DFT results

[PBEsol on r²SCAN+rVV10 geometries] Pca2_1 Hf0.5Zr0.5O2 (001) slab in vacuum (6 cation layers), polar axis c, Hf and Zr in alternate planes, 1×2 cell, with 2 × (OH⁻ added on the positive face and H⁺ added on the negative face), doped with 1 Sr for Hf and 1 O vacancy per 53 Å² cell, dopants in the outermost cation layer at the polarization's positive face (remark: not checked against measurements; includes a lasting rearrangement of the host; sensitive to the arrangement of H): vacuum-level offset of the doped film minus that of the undoped film (positively polarized surface relative to negatively polarized surface) = 0.51 eV